Calculated properties

formula & symmetry & case & functional & remark & γ$_{surf}$ [J/m^2] \\
\hline
Co$_2$Pt$_3$ & I4/mmm & (110)-oriented surface, 5.7 Å thin film & r2SCAN meta-GGA & doubtful: it includes the strain energy of another functional's geometry & 2.17 \\
K$_2$NaSbO$_4$ & I-4 & (100)-oriented surface, 9.2 Å thin film & MACE-MPA-0+D3(BJ) (machine-learned potential) & - & 0.50 \\
Rh$_4$InSe$_8$ & F-43m & (001)-oriented surface, 5.3 Å thin film & DFT-LDA & doubtful: it includes the strain energy of another functional's geometry & 0.55 \\
alpha-sodium trioxovanadate(V) & - & (001)-oriented surface, 11.1 Å thin film & HSE06 hybrid DFT & - & 0.45 \\